Simulation summary

Hf2NbSiC4 [P3m1, No. 156], fixed NbTi2SiC4 cell by MACE-MPA-0 (machine-learned potential) (remark: without LO-TO splitting) -> highest optical phonon frequency at Γ 696 cm^-1
Sn4Si3GeSe12 [P1, No. 1] by LDA (remark: doubtful: it includes the strain energy of another functional's geometry) -> formation energy -0.4 eV/atom
Al5Sb3As2 [Cm, No. 8], (001)-plane biaxial strain: +1.5% by PBEsol -> lowest zone-center optical phonon frequency (negative if imaginary) 58.31 cm^-1
AuHS [Aem2, No. 39] by r2SCAN+D3(BJ) -> calculated energy band gap 2.1 eV
Cs2KWF6 [Fm-3m] by r2SCAN+D3(BJ)+SOC -> mean density of states in a window of roughly ±0.2 eV centred on EF 1.075 states/eV per atom
Al7P2As5 [R3m, No. 160], fixed Ga7P2As5 cell by vdW-DF-cx -> calculated energy band gap 1.4 eV
Cs3PS3 [R3m, No. 160] by PBEsol -> lowest zone-center optical phonon frequency (negative if imaginary) 42.48 cm^-1
Al5GaN5P [R3, No. 146] by SG4 -> conduction-band effective mass 0.25 m₀
BiAlGaSb [Cc, No. 9] by PET-MAD-S 1.6 (machine-learned potential) -> formation energy -0.1 eV/atom
K2N2F [C2/m, No. 12] by PBEsol -> mean density of states in a window of roughly ±0.4 eV centred on EF 0.377 states/eV per atom
rock-salt tungsten carbide, fixed TiC cell by PBEsol (remark: without LO-TO splitting) -> highest optical phonon frequency at Γ 472 cm^-1
Ga3Cd3Sb3Se2S [Cm, No. 8] by PBEsol (remark: doubtful: it relaxed to a cell whose proportions differ from the given one's by over 8%) -> modulus of rigidity (Hill average) 23.97 GPa, modulus of elasticity (Hill average) 62.43 GPa, max. Γ phonon freq. (computed cell) 294.8 cm^-1, alloy formation enthalpy from the R3m parent compounds CdGaSbSe and CdGaSbS -0.316 meV atom⁻¹, νH 0.302, longitudinal wave velocity of the polycrystalline aggregate 3.921 km/s
cubic inverse perovskite Ca3GeO, at p = 4 GPa by BLYP (remark: without LO-TO splitting) -> highest optical phonon frequency at Γ 365 cm^-1
PdBa2 [I4/mmm, No. 139], fixed Sr2Pd cell by r2SCAN -> mean density of states in a window of roughly ±0.2 eV centred on EF 0.822 states/eV per atom, average Fermi velocity 3.443 10⁵ m/s
Bi2Sb2SSeTe4 [Cm, No. 8], uniaxially strained by +2% along [001] by rVV10 -> E(ε) − E(0) 1.906 meV atom⁻¹, uniaxial stress σ (positive in tension) 0.951 GPa
BiIrTi [F-43m, No. 216] by PBEsol (remark: doubtful: two programs disagree under PBEsol) -> calculated direct gap Eg,dir 0.735 eV
CdPb4S5 [I4/m, No. 87] by r2SCAN -> calculated direct gap Eg,dir 1.298 eV
ZrIn2N2 [R-3m, No. 166] by HSE06+D3(BJ) (remark: doubtful: the k-points may have missed a band edge, or a crossing of bands) -> calculated direct gap Eg,dir 0.667 eV
KCuF2 [I-42d] by rev-vdW-DF2 -> calculated energy band gap 0.2 eV
GaAg2Sc [P4/mmm, No. 123], fixed ScPd2Ga cell by r2SCAN -> mean nearest-neighbor separation 2.755 Å, mean bond length between the Ag site and its 14 nearest neighbours 2.947 Å
hexagonal zirconium monoxide by OFR2 -> mean density of states in a window of roughly ±0.4 eV centred on EF 0.076 states/eV per atom
Pb6S5Se [P-3m1] by r2SCAN -> formation energy -0.7 eV/atom
strontium peroxide (SrO2) [C2/c, No. 15], biaxially strained by -2.25% in the (001) plane, cell otherwise fixed by PBEsol -> E(ε) − E(0) 10.20 meV atom⁻¹, average in-plane stress (tensile positive) -4.713 GPa
CuGdO2 [P63/mmc, No. 194], biaxially strained by -3% in the (0001) plane, cell otherwise fixed by rigid-ion Morse (force field) (remark: doubtful: it relaxed to a cell whose proportions differ from the given one's by over 8%; without LO-TO splitting) -> highest optical phonon frequency at Γ 828 cm^-1
Al4GaP4As [R3m, No. 160] by PET-OMat-S (machine-learned potential) -> compression modulus 77 GPa
AlAsSe3 [C2/m, No. 12] by HSE06+D3(BJ) -> conduction-band effective mass 0.27 m₀
TlCuO2 [R-3m, No. 166] by r2SCAN+rVV10 -> mean density of states in a window of roughly ±0.2 eV centred on EF 0.469 states/eV per atom, average Fermi velocity 1.515 10⁵ m/s
CoRhP [P4/nmm, No. 129] by r2SCAN+rVV10 -> mean density of states in a window of roughly ±0.2 eV centred on EF 0.730 states/eV per atom
AgNi2Cr [P4/mmm, No. 123], at p = 2.5 GPa by LDA -> calculated energy band gap 0.0 eV
AlZn2AgS4 [I-42m, No. 121] by PBEsol -> conduction-band effective mass 0.19 m₀
AsSCl [P21/m, No. 11] by AFQMC -> E_coh per atom 2.849 eV/atom
Au2InSb [Pm, No. 6], uniaxially strained by -1.5% along [010] by PBEsol -> mean density of states in a window of roughly ±0.2 eV centred on EF 0.393 states/eV per atom, average Fermi velocity 8.986 10⁵ m/s, E(ε) − E(0) 0.628 meV atom⁻¹, uniaxial stress σ (positive in tension) -0.526 GPa